{"formula": "bare Si(100), with buckled dimers (p(2×2)) versus amorphous Si3N4 with 4.3 NH2 and 4.3 NH per nm²", "case": "initial uptake of GeCl4 with no inhibitor, precursor at 10 Pa", "xc": "transition-state theory on r²SCAN+rVV10 (no better than guessing on published processes)", "remark": "this method missed its lab check on sticking probabilities; first steps on ideal surfaces, not a film's selectivity; one patch of a glass that a learned potential made; the slab has a lower form; this approach missed its lab check on selectivity; uptake on bare Si may be too low", "log10 uptake rate ratio (bare Si to Si₃N₄) at 400 °C": 1.3, "log10 uptake rate ratio (bare Si to Si₃N₄) at 500 °C": 1.3, "log10 uptake rate ratio (bare Si to Si₃N₄) at 600 °C": 1.4}